Crystal, Symmetry, Functional, Result
Mg2ScCr3S8, R-3m, DFT-r2SCAN, 3d-projected electron count per Sc site in the occupied bands 1.6; 3d-projected electron count per Cr site in the occupied bands 4.6; Cr 3d-band center vs. VBM (occupied states) -1.84 eV; 3p-projected electron count per S site in the occupied bands 4.9; S 3p-band center vs. VBM (occupied states) -2.44 eV
Ni₂ZnIn₂, P-3m1, DFT-r2SCAN, color coordinate L* 75; a* coordinate in CIELAB color space 0.00; colour coordinate b* -3; colour coordinate C* (CIELAB) 3
EuAmZrVO6, Cm, r2SCAN+U, mean Eu Bader volume 16.6 Å^3; mean Am Bader volume 18.3 Å^3; mean Zr Bader volume 9.7 Å^3; mean V Bader volume 7.7 Å^3; mean O Bader volume 12.5 Å^3
CaSmCuO3Cl, P4/nmm, r2SCAN+U, mean Bader charge on calcium atoms 1.60 e; mean Bader charge on samarium atoms 2.17 e; mean Bader charge on copper atoms 1.08 e; mean Bader charge on oxygen atoms -1.34 e; mean Bader charge on chlorine atoms -0.82 e
CaIr3Ge2, P6/mmm, DFT-r2SCAN, principal EFG component Vzz at the Ca site 0.42 ×10²¹ V/m²; quadrupole asymmetry parameter for calcium 0.00; absolute value of eQV_zz/h at the calcium nucleus 0.415 MHz; highest-frequency Ca NQR line 0.089 MHz; principal EFG component Vzz at the Ge site -8.44 ×10²¹ V/m²; quadrupole asymmetry parameter for germanium 0.00
TlPt₂S₃, R-3m, r2SCAN+rVV10, mean Bader charge on thallium atoms 0.62 e; mean Bader charge on platinum atoms 0.27 e; mean Bader charge on sulfur atoms -0.39 e
MgNi₆Ga₅, Cmmm, DFT-r2SCAN, 3d-projected electron count per Ni site in the occupied bands 9.0; band center ε_3d − EF of occupied Ni states -2.10 eV; 4s-projected electron count per Ga site in the occupied bands 1.1; band center ε_4s − EF of occupied Ga states -7.66 eV; 4p-projected electron count per Ga site in the occupied bands 2.5; band center ε_4p − EF of occupied Ga states -4.44 eV
Pd₆Sn₂Sb, P-62m, DFT-r2SCAN, electronic density of states at the Fermi level N(EF) 0.22 per eV per atom
LaIrPdGe₂, P4/nmm, DFT-r2SCAN, 4d-projected electron count per Pd site in the occupied bands 9.2; band center ε_4d − EF of occupied Pd states -3.84 eV; 4s-projected electron count per Ge site in the occupied bands 1.4; band center ε_4s − EF of occupied Ge states -9.09 eV; 4p-projected electron count per Ge site in the occupied bands 2.7; band center ε_4p − EF of occupied Ge states -3.63 eV
UCr₄C₄, I4/m, DFT-r2SCAN, mean Bader charge on uranium atoms 1.80 e; mean Bader charge on chromium atoms 1.14 e; mean Bader charge on carbon atoms -1.59 e
Sr₂Pd₃ZnGa₄, P-4m2, DFT-r2SCAN, heat of formation -0.66 eV per atom
hexagonal Ge₂Sb₂Te₅, P-3m1, r2SCAN+rVV10, mean Bader charge on germanium atoms 0.44 e; mean Bader charge on antimony atoms 0.59 e; mean Bader charge on tellurium atoms -0.41 e